Simulation summary

When ZnO (zinc(II) oxide) (P42/mnm) (-2.25% uniaxial strain along [100], other dimensions held) is calculated with PET-OMat-S (machine-learned potential), the energy relative to the unstrained cell is 2.937 meV/atom and the uniaxial stress, positive in tension is -3.169 GPa. When La2ScAlO6 (R-3) (-1% biaxial strain in the (0001) plane) is calculated with PET-OMat-S (machine-learned potential), the energy relative to the unstrained cell is 2.721 meV/atom and the mean in-plane stress, positive in tension is -3.566 GPa. We ran rSCAN on PbAlS2F (P4/mmm) (+4.5% shear strain between [001] and [100]) and found that its energy relative to the unstrained cell is 6.214 meV/atom and its shear stress is 2.534 GPa. We ran Stillinger-Weber (force field) on Cd2SSe (R3m) (+1.5% biaxial strain in the (0001) plane, other dimensions held) and found that its energy relative to the unstrained cell is 5.087 meV/atom and its mean in-plane stress, positive in tension is 2.017 GPa.